First-principles data

- the gas-phase dissociative ionization e⁻ + Pd(allyl)(OH) → Pd(OH)⁺ + allyl + 2 e⁻: ωB97M-V//ωB97X-D3(BJ) (remark: not checked against measurements; unsure, as CCSD(T) disagrees) thermochemical threshold at 0 K 11.46 eV
- wurtzite GaN with 8.33% Yb on the cation sublattice, stress-free, one quasi-random Ga44Yb4N48 cell, uniform polarization reversal through the layered hexagonal structure: DFT-PBEsol (remark: not checked against measurements) polarisation switching barrier 393.2 meV per formula unit, energy of the switched state relative to the initial state, with the dopant sites unchanged 0.1 meV per formula unit, Ps = ΔP/2 along the c axis 128.0 μC/cm²
- S impurity at the Sigma 11 (113) symmetric tilt boundary about [11̄0] in fcc Cu, one solute atom per 0.85 nm²: DFT-PBEsol (remark: only its sign in r2SCAN was checked against measurements) free-surface minus interface segregation energy per solute atom (Rice-Wang, negative = embrittling), with the most stable site on either fracture surface -2.04 eV
- InGaZnO4 (R3m) with Ce on 11.1% of the Ga sites (1.4×10²¹ cm⁻³), crystal with Ga and Zn in separate layers, periodic array of neutral dopants, at the undoped r2SCAN lattice, no spin-orbit coupling: DFT-r2SCAN (remark: not checked against measurements; dopant states pin the Fermi level, so the carrier count is an estimate) Ce-projected weight of the conduction-band edge 6.1 %, conduction band edge spin splitting (minority minus majority) 0.066 eV
- baddeleyite-type (P21/c) ZrO₂ with Sn substituting 6.25% of the cations and uncompensated vacancies on 3.12% of the O sites, stress-free, one quasi-random Zr30Sn2O62 cell: DFT-HSE06 (remark: not checked against measurements) smallest of the three pseudocubic lattice parameters 5.126 angstrom, pseudocubic lattice parameter bpc, with apc ≤ bpc ≤ cpc 5.210 angstrom, length of the longest pseudocubic cell edge 5.326 angstrom
- gas-phase reaction NbF₅ + H₂O₂ → Nb(OOH)F₄ + HF: PW6B95-D3(BJ)//ωB97X-D3(BJ) (remark: the same calculation in ωB97M-V missed its lab check on transition metals' reaction enthalpies) 298 K reaction enthalpy 6.4 kJ mol⁻¹
- the gas-phase dissociative ionization e⁻ + SnF4(PH3) → SnF4⁺ + PH3 + 2 e⁻: r2SCAN-D4//ωB97X-D3(BJ) (remark: not checked against measurements) thermochemical threshold at 0 K 14.25 eV
- gas-phase dissociative ionization e⁻ + c-C4H2F6 → C4HF6⁺ (SMILES FC1(F)[CH]C(F)(F)C1(F)F) (rearranged) + H + 2 e⁻, parent molecule: 1,1,2,2,3,3-hexafluorocyclobutane: B2GP-PLYP-D3(BJ)//ωB97X-D3(BJ) (remark: this method's mean absolute error is over its lab check's limit) thermochemical threshold at 0 K 12.74 eV
- CH2C(O)CHCHCHCH adsorbed on Rh(111): rev-vdW-DF2 (remark: this method missed its lab check) energy of formation from CH₄(g), H₂O(g) and H₂(g) 5.05 eV
- bare W(110), inhibitor layer of butyltrihydroxysilane (bound by Si(nBu)(OH)3 → SiC4H11O3* + ½ H2), 1.48 nm² cell, 0.7 molecules per nm²: r2SCAN+rVV10 mean surface-adsorbate O-W bond length 2.18 angstrom, average total Bader charge of the largest chemisorbed fragment of a molecule -0.71 e, change in the surface-normal dipole moment per cell compared with the uninhibited surface, positive if its positive end is on the vacuum side 0.54 e Å
- germanium [Fd3̄m, No. 227], C_Ge at the (111) intrinsic stacking fault, charge 0, relative to its site in the bulk: r2SCAN (VASP) (remark: not checked against measurements) segregation energy in a hexagonally stacked layer 0.4 Å from the fault centre 0.039 eV, segregation energy in a hexagonally stacked layer 2.9 Å from the fault centre 0.062 eV, E_seg (cubic stacking, 3.7 Å from the fault midplane) -0.007 eV, E_seg (cubic stacking, 10.3 Å from the fault midplane) 0.002 eV
- a-HfO₂ with an OH site density of 6.7 sites/nm², reaction O-H* + MoO2Cl2 → O-MoO2Cl* + HCl at a full inhibitor layer of butylphosphonic acid (bound by BuPO3H2 + OH* → PC4H10O3* + H2O; 3.3 per nm²), less one molecule per cell,, 1.19 nm² cell, gas at 10 Pa: transition-state theory on rev-vdW-DF2//r2SCAN+rVV10 (remark: not checked against measurements; one patch of a glass that a learned potential made; with estimated vibrations) common logarithm of the net per-site reaction rate in s⁻¹ at 250 °C, competition from other reactions ignored -0.8, common logarithm of the net per-site reaction rate in s⁻¹ at 400 °C, competition from other reactions ignored -0.8, common logarithm of the net per-site reaction rate in s⁻¹ at 550 °C, competition from other reactions ignored -0.8
- interstitial B at the coincidence interface of C54 TiSi2(001) with Ti-terminated TiN(111), most stable site, one solute atom per 1.38 nm², matched at 7:19 surface cells, rotated by 4.2°, TiN strained by -3.1% and -3.6%, with a the shortest axis and c the longest: DFT-r2SCAN (remark: an idealized interface, with no sites tried inside the TiN; may not be fully relaxed; the host has moments that may be an artifact; the interface was relaxed in a higher electronic state) d_min(B-Si) at the B solute 1.92 angstrom, d_min(B-Ti) at the B solute 2.26 angstrom, Hirshfeld spin moment of the B solute 0.00 μ_B, V_Voronoi of the B solute 9.9 Å3
- SiI3OCH(CH3)2 adsorbed on Si-terminated C54-TiSi2(111): rev-vdW-DF2 ΔZPVE on adsorption 0 eV, sum of net atomic Bader charges over the adsorbate -0.05 e, work function change upon adsorption at one adsorbate per 1.36 nm² -0.22 eV, highest adsorbate normal-mode frequency (harmonic approximation) 3025 cm⁻¹
- tantalum disilicide [P6₂22, No. 180], Au substituting for Ta (Au_{Ta}), rich limits set by the pure elements or spontaneous vacancies, ignoring other compounds: optB86b-vdW on r2SCAN geometries (remark: not checked against measurements) Au impurity formation energy in the Ta-rich limit, referenced to bulk Au 3.59 eV, Au impurity formation energy in the Si-rich limit, referenced to bulk Au 2.23 eV
- wurtzite GaN with 6.25% B on the cation sublattice, stress-free, one quasi-random Ga45B3N48 cell, single domain: r2SCAN+rVV10 (remark: this method missed its lab check) piezoelectric tensor component d33 2.2 pm/V, piezoelectric tensor component d31 -1.2 pm/V, piezoelectric tensor component d15 -2.6 pm/V, substrate-clamped piezoelectric response d33,f along c 1.65 pm/V
- H₂SO₄-mediated Si–O bond scission in the SiO₂ model cluster Si(OH)₃-OSiH₃ in water, 3 further explicit waters, etchant at 1 mol/L, its parts already together, associative path: ωB97M-V/SMD//B3LYP-D4 (remark: this method missed its lab check) in vacuo electronic energy contribution to the free energy of activation at 25 °C -22.7 kJ mol⁻¹, ΔΔG‡_solv (continuum model, 25 °C) 18.1 kJ mol⁻¹, ΔZPVE term in ΔG‡ (25 °C) 11.6 kJ mol⁻¹, thermal enthalpy contribution to the Gibbs free energy of activation at 25 °C -2.0 kJ mol⁻¹, entropic component of the activation free energy (−TΔS, 25 °C) 60.8 kJ mol⁻¹
- the aqueous cleavage of the Si-O bond of Si(CH3)3-OSiH3 (a cluster model of a low-k organosilicate) by water (helped by NH3), 3 further explicit waters, etchant at 1 mol/L, direct path with no adduct: ωB97M-V/C-PCM//B3LYP-D4 (remark: this method missed its lab check) largest free energy barrier at 25 °C measured from the reactants or any preceding minimum 102.6 kJ mol⁻¹, lg(k/s⁻¹) per bond from Eyring theory at 25 °C and c(etchant) = 1 mol/L -5.2
- boron nitride [F4̄3m, No. 216], APB on (110), after sliding sideways from the ideal structure, under 3% compressive strain along the plane's normal, counting the work against that constant stress, repeated every 28 Å: TASK on r2SCAN geometries (remark: not checked against measurements) computed band gap reduction 1.482 eV, valence-band offset relative to the perfect crystal (positive when the edge is higher) 1.420 eV, conduction band minimum relative to that of the pristine bulk -0.062 eV
- amorphous In-Zn-O with In:Zn = 2:1, In atom (neighbours O at 2.08, 2.10, 2.10, 2.14 and 2.33 Å; nearest metal Zn at 3.13 Å; 2.52 Å from the defect) at an O vacancy (charge +1; the missing O was bonded to 4 In; nearest metals In at 1.7 Å, In at 2.4 Å, In at 2.5 Å, In at 2.8 Å and Zn at 3.6 Å): LAK on r2SCAN geometries (remark: a learned potential made the glass; it may ionize in a larger cell; this form is never the stable one in HSE06) spin-up minus spin-down s-electron count in the atomic PAW sphere 0.001 electrons, on-site p spin magnetisation within the PAW radius 0.000 electrons, atomic d spin population ρd within the PAW radius 0.001 electrons
- gas-phase reaction Al(dmap)(CH3)2 → Al(CH3NCH2CH(CH3)O)(CH3)2 + CH3, dmap: 1-dimethylamino-2-propoxide: a collision-limit estimate on ωB97M-V//PBE0-D3(BJ) with Lindemann falloff (remark: not checked against measurements) log10 of the upper limit to the rate constant in s⁻¹ at 300 °C in 100 Pa of N₂ -10.3
- (0001) surface of α-Al₂O₃ with 10.2 HF per nm² adsorbed on the clean surface, 1.37 nm² cell: r2SCAN+rVV10 (remark: a rebuilt layer, which a real surface needn't reach) mean Bader charge of added F bonded to 2 Al -0.90 e, average F–Al distance for added F with 2 bonded Al neighbours 1.831 angstrom
- RuO₄ adsorbed on H-terminated 4H-SiC(0001), with one H on each top Si atom, coverage 1.02 per nm², intact: RPBE-D3//r2SCAN+rVV10 (remark: not checked against measurements; at best metastable, as a reacted form is lower in r2SCAN+rVV10) adsorption energy, negative when adsorption is favourable -0.33 eV
- reaction MoOFCl(g) + e⁻ → MoOF⁺(g) + Cl⁻(g) + e⁻: ωB97M-V//ωB97X-D3(BJ) (remark: not checked against measurements) thermochemical threshold at 0 K 9.18 eV
- gas-phase dissociation Mo(SiMe3)F5 → MoF5 + SiMe3: PBE0-D3(BJ)//ωB97X-D3(BJ) (remark: not checked against measurements; the neutral has a lower form) BDE(0 K) 1.40 eV
- surface-bound Mo(H₂O)N on (001)-oriented, Mo/N-terminated beta-phase Mo₂N: rev-vdW-DF2 (remark: this method missed its lab check) formation energy referenced to solid Mo and gas-phase NH₃, H₂O and H₂ 0.20 eV
- one Ti atom on free-standing graphene with a trivacancy: r2SCAN+rVV10 (remark: this method missed its lab check) E_ads at the most favorable site, referenced to the isolated atom, positive for binding 8.16 eV, energy at the most stable site relative to bulk Ti -3.29 eV, energy at the most stable site relative to an adatom on the pristine sheet -6.67 eV
- gaseous Ta(NtBu)(NEtMe)3: PBE0-D3(BJ) shortest center-to-ligand Ta-N distance 1.775 angstrom, longest Ta–N distance from central atom to ligand 2.015 angstrom, IAO atomic charge at the Ta centre 1.39 e, net atomic charge of the central tantalum atom by Bader partitioning 2.55 e
- bare Si(001)-2×1, band of the rock of SbH2 bonded to Si (one mode per cell) at the reacting site after the step SbH3(g) → SbH2* + H* (at the two atoms of one dimer (bare Si and bare Si)), 2.4 nm² cell: rev-vdW-DF2 (remark: the product may have lower forms) harmonic vibrational wavenumber ν̃ 514 cm⁻¹
- Ti2AlC [P63/mmc], Ag migration by the vacancy mechanism, on Al's site, paired with a vacancy of Al: DFT-r2SCAN (remark: this method missed its lab check; diffusion in real samples may be far faster) Q with thermal equilibrium vacancies (relative to bulk Al) 3.79 eV
- Au₂HfAl [Fm3̄m, No. 225], r2SCAN structure: LAK (remark: the lattice has imaginary phonons at 295 K in one or more functionals) mean Fermi velocity vF 9.99 ×10⁵ m/s
- interstitial H in amorphous InGaZnO4 (cooled at 270 K/ps), charge +1, as a hydroxyl whose O is bonded to Zn at 2.06 Å, In at 2.11 Å, Zn at 2.26 Å, with the next O 1.86 Å from H: DFT-r2SCAN (remark: a learned potential made the glass; this method's wavenumbers just missed their lab check) harmonic ν(O-H) 3421 cm⁻¹, bond length d(O-H) 0.978 angstrom, Bader net charge on hydrogen 0.59 e